Relaxed structures from a DFT study of these cases:
- Co in place of one N atom in the top plane of the TiN(100) surface
- Co in place of one N atom 2.1 Å below the TiN(100) surface
- Co in place of one N atom 4.3 Å below the TiN(100) surface

They can include metastable forms, forms that only their symmetry keeps from distorting, and reference structures, such as a clean host or a free molecule. Many lattices were held, and may come from another functional. Learned potentials proposed many of the starting structures, and made any amorphous part.

A slab (1 Co, 47 N and 48 Ti atoms, net moment 0.7 μB), relaxed in rev-vdW-DF2 with the first 32 atoms held:
96
Lattice="8.4645 0 0 0 8.4645 0 0 0 24.1" pbc="T T F"
N 0 0 5.5
Ti 2.116 0 5.5
N 4.232 0 5.5
Ti 6.348 0 5.5
Ti 0 2.116 5.5
N 2.116 2.116 5.5
Ti 4.232 2.116 5.5
N 6.348 2.116 5.5
N 0 4.232 5.5
Ti 2.116 4.232 5.5
N 4.232 4.232 5.5
Ti 6.348 4.232 5.5
Ti 0 6.348 5.5
N 2.116 6.348 5.5
Ti 4.232 6.348 5.5
N 6.348 6.348 5.5
Ti 0 0 7.616
N 2.116 0 7.616
Ti 4.232 0 7.616
N 6.348 0 7.616
N 0 2.116 7.616
Ti 2.116 2.116 7.616
N 4.232 2.116 7.616
Ti 6.348 2.116 7.616
Ti 0 4.232 7.616
N 2.116 4.232 7.616
Ti 4.232 4.232 7.616
N 6.348 4.232 7.616
N 0 6.348 7.616
Ti 2.116 6.348 7.616
N 4.232 6.348 7.616
Ti 6.348 6.348 7.616
N 0 0 9.733
N 4.232 0 9.737
Ti 0 2.116 9.722
N 2.116 2.116 9.737
Ti 4.232 2.116 9.716
N 6.348 2.116 9.737
N 0 4.232 9.733
Ti 2.114 4.235 9.722
N 4.232 4.232 9.737
Ti 6.351 4.235 9.722
Ti 0 6.349 9.736
N 2.116 6.348 9.733
Ti 4.232 6.348 9.722
N 6.348 6.348 9.733
Ti 2.114 8.462 9.722
Ti 6.351 8.462 9.722
N 2.116 0 11.815
N 6.348 0 11.815
N 0 2.116 11.812
N 4.232 2.116 11.801
N 2.116 4.232 11.815
N 6.348 4.232 11.815
N 0 6.348 11.834
N 4.232 6.348 11.812
Ti 0 0.004 11.861
Ti 4.232 0.014 11.861
Ti 2.13 2.116 11.861
Ti 6.335 2.116 11.861
Ti 0 4.228 11.861
Ti 4.232 4.218 11.861
Ti 2.12 6.348 11.861
Ti 6.345 6.348 11.861
Ti 0 2.116 13.899
Ti 4.232 2.116 13.891
Ti 2.084 4.264 13.92
Ti 6.38 4.264 13.92
Ti 0 6.348 13.896
Ti 4.232 6.348 13.899
Ti 2.084 8.433 13.92
Ti 6.38 8.433 13.92
N 0 0.002 13.981
N 4.232 0.005 13.959
N 2.122 2.116 13.959
N 6.343 2.116 13.959
N 0 4.231 13.981
N 4.232 4.227 13.959
N 2.118 6.348 13.981
N 6.347 6.348 13.981
Ti 4.232 0.037 15.928
Ti 2.153 2.116 15.928
Ti 6.312 2.116 15.928
Ti 4.232 4.196 15.928
Ti 0 0.095 15.98
Ti 0 4.138 15.98
Ti 2.211 6.348 15.98
Ti 6.254 6.348 15.98
N 2.128 0.012 16.094
N 6.337 0.012 16.094
N 0 2.116 16.113
N 4.232 2.116 16.103
N 2.128 4.221 16.094
N 6.337 4.221 16.094
N 4.232 6.348 16.113
Co 0 6.348 16.92

A slab (1 Co, 47 N and 48 Ti atoms, net moment 0.1 μB), relaxed in rev-vdW-DF2 with the first 32 atoms held:
96
Lattice="8.4645 0 0 0 8.4645 0 0 0 24.1" pbc="T T F"
N 0 0 5.5
Ti 2.116 0 5.5
N 4.232 0 5.5
Ti 6.348 0 5.5
Ti 0 2.116 5.5
N 2.116 2.116 5.5
Ti 4.232 2.116 5.5
N 6.348 2.116 5.5
N 0 4.232 5.5
Ti 2.116 4.232 5.5
N 4.232 4.232 5.5
Ti 6.348 4.232 5.5
Ti 0 6.348 5.5
N 2.116 6.348 5.5
Ti 4.232 6.348 5.5
N 6.348 6.348 5.5
Ti 0 0 7.616
N 2.116 0 7.616
Ti 4.232 0 7.616
N 6.348 0 7.616
N 0 2.116 7.616
Ti 2.116 2.116 7.616
N 4.232 2.116 7.616
Ti 6.348 2.116 7.616
Ti 0 4.232 7.616
N 2.116 4.232 7.616
Ti 4.232 4.232 7.616
N 6.348 4.232 7.616
N 0 6.348 7.616
Ti 2.116 6.348 7.616
N 4.232 6.348 7.616
Ti 6.348 6.348 7.616
N 0 0 9.742
Ti 2.116 0.014 9.734
N 4.233 0 9.742
Ti 6.348 0.011 9.727
N 2.116 2.116 9.735
Ti 4.243 2.116 9.727
N 6.348 2.116 9.743
Ti 8.454 2.116 9.727
N 0 4.232 9.742
Ti 2.116 4.219 9.734
N 4.233 4.232 9.742
Ti 6.348 4.221 9.727
N 2.116 6.348 9.709
Ti 4.246 6.348 9.734
N 6.348 6.348 9.735
Ti 8.451 6.348 9.734
Ti 2.116 6.348 11.746
N 2.116 0.009 11.829
N 6.349 0.004 11.826
Ti 2.116 2.116 11.835
N 4.236 2.116 11.826
N 8.461 2.116 11.826
N 2.116 4.223 11.829
N 6.349 4.228 11.826
N 4.241 6.348 11.829
Ti 6.349 6.348 11.835
N 8.456 6.348 11.829
Ti 6.348 2.116 11.875
Ti 0.017 4.248 11.883
Ti 4.216 4.249 11.883
Ti 0.016 8.448 11.883
Ti 4.216 8.448 11.883
Ti 6.349 0.012 13.944
Ti 2.116 0.075 13.934
Ti 4.245 2.116 13.944
Ti 8.452 2.116 13.944
Ti 2.116 4.157 13.934
Ti 6.349 4.219 13.944
Ti 4.307 6.348 13.934
Ti 8.39 6.348 13.934
N 4.251 0.018 13.989
N 8.446 0.018 13.989
N 2.116 2.116 14
N 6.349 2.116 13.99
N 4.251 4.214 13.989
N 8.446 4.214 13.989
N 6.349 6.348 14
Co 2.116 6.348 14.145
Ti 2.117 2.116 16.007
Ti 6.349 2.116 15.975
Ti 0.02 4.251 15.98
Ti 4.213 4.252 15.98
Ti 6.349 6.348 16.007
Ti 0.02 8.445 15.98
Ti 4.213 8.445 15.98
N 6.349 0.009 16.13
N 4.242 2.116 16.13
N 8.455 2.116 16.13
N 6.349 4.222 16.13
N 2.116 0.035 16.228
N 2.116 4.197 16.227
N 4.268 6.348 16.228
N 8.43 6.348 16.228
Ti 2.116 6.348 16.299

A slab (1 Co, 47 N and 48 Ti atoms), relaxed in rev-vdW-DF2 with the first 32 atoms held:
96
Lattice="8.4645 0 0 0 8.4645 0 0 0 24.1" pbc="T T F"
N 0 0 5.5
Ti 2.116 0 5.5
N 4.232 0 5.5
Ti 6.348 0 5.5
Ti 0 2.116 5.5
N 2.116 2.116 5.5
Ti 4.232 2.116 5.5
N 6.348 2.116 5.5
N 0 4.232 5.5
Ti 2.116 4.232 5.5
N 4.232 4.232 5.5
Ti 6.348 4.232 5.5
Ti 0 6.348 5.5
N 2.116 6.348 5.5
Ti 4.232 6.348 5.5
N 6.348 6.348 5.5
Ti 0 0 7.616
N 2.116 0 7.616
Ti 4.232 0 7.616
N 6.348 0 7.616
N 0 2.116 7.616
Ti 2.116 2.116 7.616
N 4.232 2.116 7.616
Ti 6.348 2.116 7.616
Ti 0 4.232 7.616
N 2.116 4.232 7.616
Ti 4.232 4.232 7.616
N 6.348 4.232 7.616
N 0 6.348 7.616
Ti 2.116 6.348 7.616
N 4.232 6.348 7.616
Ti 6.348 6.348 7.616
Ti 2.129 0.013 9.746
Ti 6.335 0.013 9.746
Ti 0 2.116 9.704
N 2.1 2.116 9.732
Ti 4.232 2.116 9.656
N 6.364 2.116 9.732
Ti 2.129 4.219 9.746
N 4.232 4.248 9.732
Ti 6.335 4.219 9.746
Ti 0 6.348 9.719
Ti 4.232 6.348 9.704
N 4.232 8.449 9.732
N 0 4.235 9.752
N 2.113 6.348 9.752
N 6.351 6.348 9.752
N 0 8.462 9.752
N 0 2.116 11.849
N 2.1 4.248 11.849
N 6.364 4.248 11.849
N 0 6.348 11.835
N 4.232 6.348 11.849
N 2.1 8.449 11.849
N 6.364 8.449 11.849
Ti 2.015 2.116 11.887
Co 4.232 2.116 11.888
Ti 6.45 2.116 11.887
Ti 0 4.266 11.894
Ti 4.232 4.333 11.887
Ti 2.082 6.348 11.894
Ti 6.382 6.348 11.894
Ti 0 8.431 11.894
Ti 4.232 8.363 11.887
Ti 2.15 0.034 13.953
Ti 6.315 0.034 13.953
Ti 0 2.116 14.005
N 2.101 2.116 14.039
N 6.364 2.116 14.039
N 0 4.239 14.013
Ti 2.15 4.198 13.953
N 4.232 4.247 14.039
Ti 6.315 4.198 13.953
Ti 0 6.348 13.963
N 2.109 6.348 14.013
Ti 4.232 6.348 14.005
N 6.355 6.348 14.013
N 4.232 8.449 14.039
N 0 8.458 14.013
Ti 4.232 2.116 14.141
Ti 2.081 2.116 16.034
Ti 6.384 2.116 16.034
Ti 0 4.26 15.988
Ti 4.232 4.268 16.034
Ti 2.089 6.348 15.988
Ti 6.376 6.348 15.988
Ti 0 8.437 15.988
Ti 4.232 8.429 16.034
N 0 2.116 16.175
N 4.232 2.116 16.209
N 2.114 4.234 16.169
N 6.351 4.234 16.169
N 0 6.348 16.162
N 4.232 6.348 16.175
N 2.114 8.462 16.169
N 6.351 8.462 16.169
